Relaxed structures from a DFT study of the aqueous oxidation of the Ge-Ge bond of Ge(OGeH3)(GeH3)2-GeH3 (a cluster model of germanium under its native oxide) by peracetic acid; 3 further explicit waters, multistep oxidation

They can include metastable forms and fragments. Learned potentials proposed many of the starting structures.

The reactants' complex (2 C, 5 Ge, 22 H and 7 O atoms, singlet), relaxed in B3LYP-D4 in a continuum of water:
36
pbc="F F F"
Ge -0.996 -1.835 1.126
O 0.256 -0.883 0.194
Ge 1.463 -1.608 -1.019
Ge 2.564 -3.509 0.065
Ge 3.013 0.22 -1.495
Ge 0.11 -2.217 -2.963
O -0.709 1.733 3.254
O -1.825 1.35 2.447
C -2.327 2.359 1.696
C -3.557 1.9 0.972
O -1.84 3.469 1.652
O 0.502 3.189 -0.189
O 1.226 1.212 1.624
O -0.951 1.124 -1.264
H -0.747 -1.517 2.606
H -0.759 -3.318 0.799
H -2.363 -1.341 0.636
H 2.78 -3.198 1.56
H 1.731 -4.801 -0.058
H 3.935 -3.742 -0.601
H 3.99 -0.251 -2.592
H 3.826 0.605 -0.244
H 2.257 1.46 -2.008
H -1.071 -3.11 -2.526
H 0.96 -2.987 -3.994
H -0.457 -0.95 -3.638
H 0.082 1.509 2.64
H -4.433 2.228 1.555
H -3.585 0.808 0.871
H -3.591 2.382 -0.013
H -0.16 3.599 0.393
H -0.016 2.508 -0.684
H 1.107 1.949 0.978
H 0.925 0.41 1.125
H -0.783 0.862 -2.182
H -0.558 0.394 -0.726

The products' complex (2 C, 5 Ge, 22 H and 7 O atoms, singlet), relaxed in B3LYP-D4 in a continuum of water:
36
pbc="F F F"
Ge 0.273 -3.101 -0.017
O -0.641 -1.52 -0.073
Ge -0.886 -0.299 1.267
Ge -1.978 -1.418 3.157
Ge -1.883 1.648 0.174
Ge 1.974 -0.573 2.897
O 0.825 0.183 1.69
O 0.405 -0.067 -2.934
C -0.777 -0.283 -3.199
C -1.416 0.11 -4.5
O -1.602 -0.876 -2.36
O 2.176 3.216 -0.814
O 1.182 2.971 1.822
O 2.082 0.497 -0.788
H -0.107 -3.793 1.3
H -0.226 -3.854 -1.257
H 1.771 -2.774 -0.091
H -0.976 -2.314 3.905
H -2.534 -0.351 4.116
H -3.133 -2.271 2.604
H -2.11 2.749 1.223
H -0.943 2.155 -0.931
H -3.236 1.235 -0.434
H 3.343 -0.006 2.499
H 1.889 -2.097 2.735
H 1.525 -0.115 4.293
H 1.416 0.213 -1.449
H -1.923 -0.759 -4.945
H -0.669 0.512 -5.193
H -2.186 0.872 -4.3
H 3.104 3.487 -0.871
H -1.156 -1.117 -1.471
H 1.023 2.003 1.807
H 1.546 3.157 0.93
H 1.655 0.356 0.087
H 2.192 2.225 -0.876

An intermediate (2 C, 5 Ge, 22 H and 7 O atoms, singlet), relaxed in B3LYP-D4 in a continuum of water:
36
pbc="F F F"
Ge 3.385 2.008 0.233
O 1.602 2.038 0.634
Ge -0.139 0.478 -0.341
Ge 0.583 1.151 -2.582
Ge -1.636 2.084 0.738
Ge 1.188 -1.307 0.689
O -1.696 -0.659 -0.846
O -1.227 -1.871 -1.465
C -1.572 -1.976 -2.766
C -1.006 -3.234 -3.356
O -2.231 -1.146 -3.356
O 1.144 1.557 3.272
O -0.704 -0.47 3.557
O -2.599 -1.293 1.705
H 3.646 3.262 -0.614
H 3.645 0.719 -0.562
H 4.142 2.031 1.569
H -0.571 1.882 -3.297
H 0.961 -0.094 -3.41
H 1.801 2.091 -2.524
H -1.241 3.498 0.269
H -1.584 2.029 2.272
H -3.08 1.798 0.278
H 2.068 -1.943 -0.409
H 2.109 -0.78 1.801
H 0.263 -2.4 1.258
H -0.215 -1.285 3.745
H -0.651 -3.929 -2.585
H -1.772 -3.711 -3.983
H -0.159 -2.949 -4.002
H 0.46 0.845 3.334
H -3.416 -0.785 1.818
H -1.356 -0.726 2.86
H 0.735 2.329 3.692
H -2.331 -1.131 0.77
H 1.457 1.89 1.605
